{"compound": "Pca2₁ HfO2 with 12.5% Al on cation sites, compensated by vacancies on 3.12% of O sites", "system": "stress-free, one quasi-random Hf28Al4O62 cell, single domain, axis 1 the long one and 3 along the polarization as counted from fluorite", "method": "r²SCAN+rVV10", "remark": "not checked against measurements; a more distorted form of the stress-free polar phase is lower", "piezoelectric constant d33,f of a clamped film (along c) [pm/V]": -7.05}
{"compound": "La,Ta-codoped polar orthorhombic ZrO2 (Pca2₁) with 6.25% La and 6.25% Ta on the cation sites", "system": "(001) film at -2% biaxial strain, one quasi-random Zr28La2Ta2O64 cell, single domain, axis 1 the long one and 3 along the polarization as counted from fluorite", "method": "DFT (PBEsol)", "remark": "not checked against measurements", "piezoelectric constant d33,f of a clamped film (along its normal) [pm/V]": -3.14}
{"compound": "wurtzite AlN with Mg on 16.7% of the cation sites and Ti on 16.7% of the cation sites", "system": "(0001) film at 0% biaxial strain, one quasi-random Al32Mg8Ti8N48 cell, single domain", "method": "DFT-LDA", "remark": "the same calculation in r2SCAN+rVV10 missed its lab check", "piezoelectric constant d33,f of a clamped film (along its normal) [pm/V]": 8.75}
{"compound": "wurtzite GaN alloyed with B at 8.33% of the cation sites", "system": "(0001) film at +1% biaxial strain, one quasi-random Ga44B4N48 cell, single domain", "method": "r2SCAN meta-GGA", "remark": "the same calculation in r2SCAN+rVV10 missed its lab check", "piezoelectric constant d33,f of a clamped film (along its normal) [pm/V]": 1.75}
{"compound": "Pca2₁ ZrO2 with 6.25% Al on cation sites, compensated by vacancies on 1.56% of O sites", "system": "(001) film at +1% biaxial strain, one quasi-random Zr30Al2O63 cell, single domain, axis 1 the long one and 3 along the polarization as counted from fluorite", "method": "DFT-LDA", "remark": "not checked against measurements", "piezoelectric constant d33,f of a clamped film (along its normal) [pm/V]": -6.48}
{"compound": "polar orthorhombic (Pca21) Hf0.5Zr0.5O2 with Ce on 6.25% of the cation sites", "system": "(001) film at -1% biaxial strain, one quasi-random Hf15Zr15Ce2O64 cell, single domain, axis 1 the long one and 3 along the polarization as counted from fluorite", "method": "DFT-LDA", "remark": "not checked against measurements", "piezoelectric constant d33,f of a clamped film (along its normal) [pm/V]": -3.62}
{"compound": "wurtzite AlN co-doped with Mg (16.7% of cation sites) and Zr (16.7% of cation sites)", "system": "(0001) film at +1% biaxial strain, one quasi-random Al32Mg8Zr8N48 cell, single domain", "method": "r2SCAN meta-GGA", "remark": "the same calculation in r2SCAN+rVV10 missed its lab check", "piezoelectric constant d33,f of a clamped film (along its normal) [pm/V]": 12.43}
{"compound": "wurtzite AlN alloyed with Sc at 8.33% of the cation sites", "system": "(0001) film at +3% biaxial strain, one quasi-random Al44Sc4N48 cell, single domain", "method": "r2SCAN meta-GGA", "remark": "not checked against measurements", "piezoelectric constant d33,f of a clamped film (along its normal) [pm/V]": 9.79}
{"compound": "wurtzite AlN alloyed with Gd at 16.7% of the cation sites", "system": "(0001) film at 0% biaxial strain, one quasi-random Al40Gd8N48 cell, single domain", "method": "r²SCAN+rVV10", "remark": "this method missed its lab check", "piezoelectric constant d33,f of a clamped film (along its normal) [pm/V]": 5.24}
{"compound": "polar orthorhombic (Pca21) ZrO2 with Sr on 3.12% of the cation sites and compensating vacancies on 1.56% of the O sites", "system": "(111) film at -1% biaxial strain, one quasi-random Zr31SrO63 cell, single domain, axis 1 the long one and 3 along the polarization as counted from fluorite", "method": "DFT-LDA", "remark": "not checked against measurements", "piezoelectric constant d33,f of a clamped film (along its normal) [pm/V]": -3.29}
{"compound": "Pca2₁ Hf0.5Zr0.5O2 with 3.12% Zn on cation sites, compensated by vacancies on 1.56% of O sites", "system": "(111) film at 0% biaxial strain, one quasi-random Zr16Hf15ZnO63 cell, single domain, axis 1 the long one and 3 along the polarization as counted from fluorite", "method": "DFT-LDA", "remark": "not checked against measurements", "piezoelectric constant d33,f of a clamped film (along its normal) [pm/V]": -1.51}
{"compound": "Pca2₁ Hf0.5Zr0.5O2 with 6.25% Gd on cation sites, compensated by vacancies on 1.56% of O sites", "system": "(001) film at +2% biaxial strain, one quasi-random Hf15Zr15Gd2O63 cell, single domain, axis 1 the long one and 3 along the polarization as counted from fluorite", "method": "DFT-LDA", "remark": "not checked against measurements", "piezoelectric constant d33,f of a clamped film (along its normal) [pm/V]": -6.19}
{"compound": "wurtzite AlN alloyed with Y at 16.7% of the cation sites", "system": "(0001) film at +3% biaxial strain, one quasi-random Al40Y8N48 cell, single domain", "method": "DFT (PBEsol)", "remark": "the same calculation in r2SCAN+rVV10 missed its lab check", "piezoelectric constant d33,f of a clamped film (along its normal) [pm/V]": 11.85}
{"compound": "polar orthorhombic (Pca21) HfO2 with Sr on 3.12% of the cation sites and compensating vacancies on 1.56% of the O sites", "system": "(111) film at -2% biaxial strain, one quasi-random Hf31SrO63 cell, single domain, axis 1 the long one and 3 along the polarization as counted from fluorite", "method": "DFT (PBEsol)", "remark": "not checked against measurements", "piezoelectric constant d33,f of a clamped film (along its normal) [pm/V]": -3.49}
{"compound": "Pca2₁ ZrO2 with 3.12% Ca on cation sites, compensated by vacancies on 1.56% of O sites", "system": "(001) film at +1% biaxial strain, one quasi-random Zr31CaO63 cell, single domain, axis 1 the long one and 3 along the polarization as counted from fluorite", "method": "DFT-LDA", "remark": "not checked against measurements", "piezoelectric constant d33,f of a clamped film (along its normal) [pm/V]": -5.31}
{"compound": "Pca2₁ Hf0.5Zr0.5O2 with 6.25% Al on cation sites, compensated by vacancies on 1.56% of O sites", "system": "(001) film at +2% biaxial strain, one quasi-random Hf15Zr15Al2O63 cell, single domain, axis 1 the long one and 3 along the polarization as counted from fluorite", "method": "r²SCAN+rVV10", "remark": "not checked against measurements", "piezoelectric constant d33,f of a clamped film (along its normal) [pm/V]": -5.04}
{"compound": "polar orthorhombic ZrO2 with Ge substituting for 6.25% of the cations", "system": "(001) film at -1% biaxial strain, one quasi-random Zr30Ge2O64 cell, single domain, axis 1 the long one and 3 along the polarization as counted from fluorite", "method": "r²SCAN+rVV10", "remark": "not checked against measurements", "piezoelectric constant d33,f of a clamped film (along its normal) [pm/V]": -4.09}
{"compound": "wurtzite AlN co-doped with Zn (8.33% of cation sites) and Ti (8.33% of cation sites)", "system": "(0001) film at +2% biaxial strain, one quasi-random Al40Zn4Ti4N48 cell, single domain", "method": "DFT-LDA", "remark": "the same calculation in r2SCAN+rVV10 missed its lab check", "piezoelectric constant d33,f of a clamped film (along its normal) [pm/V]": 9.72}
{"compound": "wurtzite GaN alloyed with B at 16.7% of the cation sites", "system": "(0001) film at +3% biaxial strain, one quasi-random Ga40B8N48 cell, single domain", "method": "DFT (PBEsol)", "remark": "the same calculation in r2SCAN+rVV10 missed its lab check", "piezoelectric constant d33,f of a clamped film (along its normal) [pm/V]": 2.97}
{"compound": "wurtzite GaN alloyed with Gd at 33.3% of the cation sites", "system": "(0001) film at +2% biaxial strain, one quasi-random Ga32Gd16N48 cell, single domain", "method": "DFT-LDA", "remark": "the same calculation in r2SCAN+rVV10 missed its lab check", "piezoelectric constant d33,f of a clamped film (along its normal) [pm/V]": 9.77}
{"compound": "Pca2₁ HfO2 with 6.25% Al on cation sites, compensated by vacancies on 1.56% of O sites", "system": "(001) film at 0% biaxial strain, one quasi-random Hf30Al2O63 cell, single domain, axis 1 the long one and 3 along the polarization as counted from fluorite", "method": "DFT-LDA", "remark": "not checked against measurements", "piezoelectric constant d33,f of a clamped film (along its normal) [pm/V]": -3.08}
{"compound": "polar orthorhombic (Pca21) HfO2", "system": "(101) film at -2% biaxial strain, single domain, axis 1 the long one and 3 along the polarization as counted from fluorite", "method": "DFT (PBEsol)", "remark": "not checked against measurements", "piezoelectric constant d33,f of a clamped film (along its normal) [pm/V]": -4.99}
{"compound": "wurtzite GaN alloyed with La at 8.33% of the cation sites", "system": "(0001) film at 0% biaxial strain, one quasi-random Ga44La4N48 cell, single domain", "method": "r2SCAN meta-GGA", "remark": "the same calculation in r2SCAN+rVV10 missed its lab check", "piezoelectric constant d33,f of a clamped film (along its normal) [pm/V]": 2.57}
{"compound": "polar orthorhombic (Pca21) ZrO2", "system": "(111) film at 0% biaxial strain, single domain, axis 1 the long one and 3 along the polarization as counted from fluorite", "method": "r²SCAN+rVV10", "remark": "not checked against measurements", "piezoelectric constant d33,f of a clamped film (along its normal) [pm/V]": -2.36}